First-principles data

## diamond cubic Si, Se–N defect pair ($\mathrm{Se_{Si}}$–$\mathrm{N_{Si}}$)
HSE06 results
pair binding energy (positive if bound) for E$_{F}$ at the VBM: 1.53 eV
pair binding energy (positive if bound) for E$_{F}$ at midgap: 2.54 eV
pair binding energy (positive if bound) for E$_{F}$ at the CBM: 2.16 eV
pair binding energy (positive if bound) for neutral pair from neutral constituents: 2.38 eV

## monoclinic HfO$_{2}$ (#14), Y–Ta defect pair ($\mathrm{Y_{Hf}}$–$\mathrm{Ta_{Hf}}$)
HSE06 results
remark: shallow levels aren't counted
highest thermodynamically stable charge state: 1 e
minimum stable defect charge q: -2 e